Calculated properties

6-atom molybdenum nucleus on the surface of monolayer MoSe$_{2}$, minimum-energy surface-parallel geometry; r2SCAN+rVV10; shortest Mo-Mo distance in the cluster 2.13 Å; d$_{min}$(Se_surf) 2.51 Å; sum of the Bader charges of the cluster atoms 1.20 e; Σm_Hirshfeld over the cluster atoms (spin only) 0.2 μB; cluster–support adhesion energy, E$_{adh}$ (gas-phase cluster fixed in the adsorbed geometry as reference, positive for binding) 4.24 eV
Mo_5 on clean W-terminated WC(0001), energetically preferred 3D or upright adsorption geometry; r2SCAN+rVV10; shortest Mo-Mo distance in the cluster 2.34 Å; d$_{min}$(W_surf) 2.43 Å; sum of the Bader charges of the cluster atoms -0.02 e; Σm_Hirshfeld over the cluster atoms (spin only) 0.5 μB; cluster–support adhesion energy, E$_{adh}$ (gas-phase cluster fixed in the adsorbed geometry as reference, positive for binding) 14.77 eV